First-principles data

| Compound | Space group | Functional | Calculated smallest direct gap [eV] |
|---|---|---|---|
| RbY2CsS4 | P-6m2 | LDA | 2.692 |